First-principles data

[vdW-DF2] antifluorite K2Te: lattice constant a = 8.278 Å; vs expt.: a = 8.15 Å (fluorite, X-ray diffraction)